Within r²SCAN, oxygen-site chlorine (Cl_O) in Na₂LaO₆I (R3̄, rhombohedral) (substituted fraction x = 1/18) is found to have a total spin magnetic moment of the cell of 1 μ_B and a highest spin moment of any atom of 0.162 μ_B.

Within r²SCAN, a neutral vacancy on the yttrium sublattice (V_Y) in Y₃IrRhPtZn₃ (P3, trigonal) (27 atoms per supercell, pure elements as reference) is found to have a defect formation enthalpy ΔHf of 3.78 eV.

Within MS-PBEl, a (010) slab of TiV₂C₂ (titanium vanadium carbide) (Immm, orthorhombic) (d_slab = 4.0 Å) is found to have a DOS within ~0.2 eV of EF of 0.737 states/eV per atom.

A (100) slab of SrZn₂InGa intermetallic (I4mm, tetragonal) (d_slab = 6.6 Å) was studied in HSE (remark: doubtful: it includes the strain energy of another functional's geometry), where its surface energy equals 0.86 J/m².

Aluminum-site silicon (Si_Al) in Rh₃CuAl₂ intermetallic (P4/mmm, tetragonal) (substituted fraction x = 1/8) was studied in r²SCAN, where its DOS within ~0.4 eV of EF equals 0.470 states/eV per atom.

Within GGA-PBEsol, a neutral vacancy on the aluminum sublattice (V_Al) (next to 8 Al and 4 Cu) in TiCuAl₆ intermetallic (P4/mmm, tetragonal) (32-atom host supercell) is found to have a DOS within ~0.4 eV of EF of 0.495 states/eV per atom.

Within DFT-LDA, Ba2Zn (I4/mcm) is found to have a lowest optical phonon frequency at Γ (imaginary shown as negative) of -43.50 cm-1.

Within HSE, a neutral germanium antisite on the tellurium site (Ge_Te) (site 2 of 3) in Ge₇S₂Se₂Te₃ (Cm, monoclinic) (56 atoms per supercell, pure elements as reference) (remark: doubtful: it includes the strain energy of another functional's geometry) is found to have a defect formation enthalpy ΔHf of 1.42 eV.

The (010) surface of InAuZrTe3 (P21/m) (6.1 Å film) was studied in GGA-PBEsol, where its average distance from each atom to its closest neighbor equals 2.774 angstrom, its slab thickness between the outermost nuclei equals 5.398 angstrom and its minimum interatomic distance equals 2.645 angstrom.

Ruthenium-site silver (Ag_Ru) in Mo₃Ru intermetallic (Pm3̄n, cubic) (substituted fraction x = 1/8) was studied in r²SCAN, where its energy of substitution equals 1.64 eV.

AgCuSn (I4/mmm) was studied in GGA-PBEsol (remark: without LO-TO splitting), where its top zone-centre optical mode equals 183 cm-1.

Within HSE06+D3, a 2D slab of Sr₂SeBr₂ (R3̄m, rhombohedral) (3-layer) is found to have a calculated bandgap of 4.45 eV.

Within SOGGA11, a neutral Fe vacancy (8-fold site) in Ti3Fe4Ga (P4/mmm) (32-atom cell, from the pure elements) (remark: doubtful: it includes the strain energy of another functional's geometry) is found to have a defect formation enthalpy ΔHf of 0.32 eV.

A neutral vacancy on the osmium sublattice (V_Os) (12-fold site) in C14 YbOs₂ (36-atom host supercell) was studied in GGA-PBEsol, where its DOS within ~0.4 eV of EF equals 3.034 states/eV per atom.

Within PBEsol0, a neutral vacancy on the fluorine sublattice (v_F) in HfVF₆ (hafnium vanadium fluoride) (Fm3̄m, cubic) (32-atom host supercell) is found to have a calculated widest DOS gap near the Fermi level EF of 2.799 eV, a calculated energy separation between the highest filled and lowest empty states of 2.799 eV, a total spin magnetic moment of the cell of 13 μ_B and a highest spin moment of any atom of 2.530 μ_B.

Within HSE06+D3, AuSbS₂ (P1̄, triclinic) is found to have a calculated widest DOS gap near the Fermi level EF of 1.934 eV and a calculated energy separation between the highest filled and lowest empty states of 1.934 eV.

A (110) slab of TiMnFeCo intermetallic (F4̄3m, cubic) (d_slab = 8.1 Å) was studied in vdW-DF-C09 (remark: doubtful: it includes the strain energy of another functional's geometry), where its surface energy equals 3.12 J/m².

The (101) surface of WSi (P4/nmm) (11.0 Å film) was studied in HISS, where its electron work function equals 4.87 eV.

A (110) slab of Ti₃Se₄ (titanium selenide) (C2/m, monoclinic) (d_slab = 10.0 Å) was studied in r²SCAN, where its DOS within ~0.2 eV of EF equals 0.600 states/eV per atom.

The (100) surface of PtTe5 (P2/m) (15.3 Å film) was studied in r²SCAN, where its average distance from each atom to its closest neighbor equals 2.754 angstrom, its slab thickness between the outermost nuclei equals 13.63 angstrom and its minimum interatomic distance equals 2.687 angstrom.

Germanium-site silicon (Si_Ge) in CoNiGe₄ (cobalt nickel germanide) (Fmmm, orthorhombic) (substituted fraction x = 1/16) was studied in optB88-vdW (remark: doubtful: it includes the strain energy of another functional's geometry), where its energy of substitution equals -0.07 eV.

PdSnSe3 (P21/m) was studied in rVV10, where its bulk elastic modulus equals 41 GPa.

Within r²SCAN, a (112̄0) slab of HgGeSe (P3m1, trigonal) (d_slab = 5.9 Å) is found to have an ionization potential (IP) of 4.42 eV.

A (101̄0) slab of FeAl₆Ge₂ (iron aluminum germanide) (P6̄2m, hexagonal) (d_slab = 5.8 Å) was studied in HSE12 (remark: doubtful), where its electron work function equals 3.95 eV.

Within HSE, RbLiZnS₂ (rubidium lithium zinc sulfide) (I4̄m2, tetragonal) is found to have an atomic volume of 22.0 Å^3/atom.

Magnesium-site molybdenum (Mo_Mg) in wurtzite MgTe (substituted fraction x = 1/24) was studied in r²SCAN, where its energy of substitution equals 4.27 eV.

A (112̄0) slab of HgZn₄STe₄ (R3m, rhombohedral) (d_slab = 8.5 Å) was studied in HSE, where its surface energy equals 0.15 J/m².

A (110) slab of La₄Ag₃Cu intermetallic (P4/mmm, tetragonal) (d_slab = 10.5 Å) was studied in PET-OMAD-S (machine-learned potential), where its surface energy equals 0.70 J/m².

Within GGA-PBEsol, tungsten-site antimony (Sb_W) in WAlO₄ (tungsten aluminum oxide) (C2/m, monoclinic) (substituted fraction x = 1/6) is found to have a calculated widest DOS gap near the Fermi level EF of 1.185 eV and a calculated energy separation between the highest filled and lowest empty states of 0.000 eV.

A neutral oxygen interstitial (Oᵢ) in PdAu intermetallic (C2/m, monoclinic) (supercell size: 36 atoms, chemical potential limit: Pd-rich) was studied in MACE-MPA-0 (machine-learned potential), where its defect formation enthalpy ΔHf equals 1.02 eV.

Selenium-site tellurium (Te_Se) (site 1 of 2) in ordered BaS₀.₂₅Se₀.₇₅ (Pmmm, orthorhombic) (16.7% Te doping) was studied in HSE, where its unit-cell parameter a equals 4.678 angstrom, its lattice constant b equals 6.642 angstrom, its unit-cell edge length c equals 9.388 angstrom, its average distance from the impurity site to the 6 nearest atoms equals 3.430 angstrom and its change in average atomic volume equals 2.394 %.

A neutral vacancy on the indium sublattice (V_In) (4-fold site) in Ba₂Ag₃In₆ intermetallic (P31m, trigonal) (33-atom host supercell) was studied in GGA-PBEsol, where its DOS within ~0.4 eV of EF equals 0.531 states/eV per atom.